Calculated properties

[r2SCAN+rVV10] pristine (0001) facet of α-phase Al2O3, surface Al atom (bonded to 3 O, and to N of the adsorbate; 0.3 Å above the adsorbate-free surface's top heavy atom; one of 3 alike) beside intact adsorbed Zr(NEtMe)4, at a coverage of 0.73/nm²: Al-O bond length (min) = 1.71 Å, distance from Al to its farthest bonded O neighbor = 1.78 Å, bond length between surface Al and adsorbate N = 1.90 Å